First-principles data

| formula | case | theory | remark | thermochemical threshold energy at 0 K [eV] |
|---|---|---|---|---|
| F⁺ fragment ion production via e⁻ + CF₃CH₂CHF₂ → CHF₂CH₂CF₂ + F⁺ + 2e⁻ in the gas phase | parent molecule: 1,1,1,3,3-pentafluoropropane | PBE0-D3(BJ)//ωB97X-D3(BJ) | - | 22.65 |
| gas-phase dissociative ionization e⁻ + ZnEt(NHtBu) → Zn(NHtBu) + C2H5⁺ + 2 e⁻ | - | ωB97M-V//ωB97X-D3(BJ) | not checked against measurements | 11.01 |
| gas-phase dissociative electron attachment e⁻ + BH3(OMe2) → BH2(OMe2) + H⁻ | - | ωB97M-V//ωB97X-D3(BJ) | not checked against measurements | 3.64 |
| gas-phase dissociative ionization e⁻ + Si(OMe)2(OiPr) → Si(OMe)2 + OiPr⁺ (rearranged) + 2 e⁻ | - | ωB97M-V//ωB97X-D3(BJ) | not checked against measurements | 8.26 |
| reaction RhO(OH)(g) + e⁻ → Rh(OH)⁺(g) + O(g) + 2e⁻ | - | ωB97M-V//ωB97X-D3(BJ) | not checked against measurements; unsure, as CCSD(T) disagrees; a ground state's spin is unsure | 12.28 |
| gas-phase dissociative electron attachment e⁻ + ZnMeBr → ZnMe⁻ + Br | - | CCSD(T)//ωB97X-D3(BJ) | not checked against measurements | 3.33 |
| ZrCl₂I⁻ + Cl dissociation channel of electron attachment to an isolated ZrCl₃I molecule | - | r2SCAN-D4//ωB97X-D3(BJ) | not checked against measurements; a ground state's spin is unsure | 3.39 |
| the gas-phase dissociative ionization e⁻ + BOI → BI⁺ + O + 2 e⁻ | - | ωB97M-V//ωB97X-D3(BJ) | not checked against measurements | 17.82 |
| the gas-phase dissociative ionization e⁻ + PdH → Pd + H⁺ + 2 e⁻ | - | B2GP-PLYP-D3(BJ)//ωB97X-D3(BJ) | not checked against measurements | 15.72 |
| the gas-phase dissociative electron attachment e⁻ + BHMe2 → BMe2 + H⁻ | - | r2SCAN-D4//ωB97X-D3(BJ) | not checked against measurements | 3.51 |
| the gas-phase ion-pair formation e⁻ + In(OMe) → In⁺ + OCH3⁻ + e⁻ | - | ωB97M-V//ωB97X-D3(BJ) | not checked against measurements | 7.65 |
| gas-phase ion-pair formation e⁻ + SiCl4(PMe3) → SiCl4⁻ + PMe3⁺ + e⁻ | - | B2GP-PLYP-D3(BJ)//ωB97X-D3(BJ) | not checked against measurements | 7.27 |
| Ta(NH₂)⁻ + O dissociation channel of electron attachment to an isolated TaO(NH₂) molecule | - | r2SCAN-D4//ωB97X-D3(BJ) | not checked against measurements | 7.93 |
| gas-phase dissociative electron attachment e⁻ + AlMe3(NHMe2) → AlMe2(NHMe2)⁻ + CH3 | - | PBE0-D3(BJ)//ωB97X-D3(BJ) | not checked against measurements | 3.39 |
| HfF₂(NH₂)⁻ + F dissociation channel of electron attachment to an isolated HfF₃(NH₂) molecule | - | r2SCAN-D4//ωB97X-D3(BJ) | not checked against measurements | 6.28 |
| reaction SFCl(g) + e⁻ → SCl⁺(g) + F⁻(g) + e⁻ | - | r2SCAN-D4//ωB97X-D3(BJ) | not checked against measurements | 9.66 |
| the gas-phase ion-pair formation e⁻ + CF3CH2OH → CF2CH2OH⁺ + F⁻ + e⁻ | parent molecule: 2,2,2-trifluoroethanol | PBE0-D3(BJ)//ωB97X-D3(BJ) | not checked against measurements | 9.91 |
| MoF₄(SH)⁻ + F dissociation channel of electron attachment to an isolated MoF₅(SH) molecule | - | B2GP-PLYP-D3(BJ)//ωB97X-D3(BJ) | not checked against measurements | 0.29 |
| gas-phase dissociative ionization e⁻ + Mo(iPrCp)2H2 → Mo(iPrCp)2H + H⁺ + 2 e⁻ | - | B2GP-PLYP-D3(BJ)//ωB97X-D3(BJ) | not checked against measurements | 16.48 |
| gas-phase dissociative electron attachment e⁻ + SiH(NEt2) → Si(NEt2) + H⁻ | - | B2GP-PLYP-D3(BJ)//ωB97X-D3(BJ) | not checked against measurements | 2.62 |
| gas-phase dissociative ionization e⁻ + 4-NCC6H4NH2 → C7H5N2 (SMILES N#Cc1ccc([NH])cc1) + H⁺ + 2 e⁻ | parent molecule: 4-aminobenzonitrile | ωB97M-V//ωB97X-D3(BJ) | - | 17.44 |
| the gas-phase dissociative ionization e⁻ + Sc(MeCp)2 → Sc(MeCp)⁺ + MeCp + 2 e⁻ | - | r2SCAN-D4//ωB97X-D3(BJ) | not checked against measurements | 9.65 |
| reaction CH₂CHO(g) + e⁻ → C₂H₃⁺(g) + O(g) + 2e⁻ | parent molecule: vinoxy radical | ωB97M-V//ωB97X-D3(BJ) | not checked against measurements | 13.97 |
| dissociative electron attachment to gas-phase CuCl(OH) yielding Cl⁻ and Cu(OH) | - | CCSD(T)//ωB97X-D3(BJ) | not checked against measurements | -0.55 |